DFT results

## indium vanadate (space group I4_1/a)
r2SCAN results
stiffness matrix element C44: 32.02 GPa
Poisson's ratio (Hill): 0.382
isotropic aggregate V_P: 6.216 km/s
transverse acoustic velocity v_T in polycrystalline form: 2.718 km/s
Debye temperature from elastic constants: 410.9 K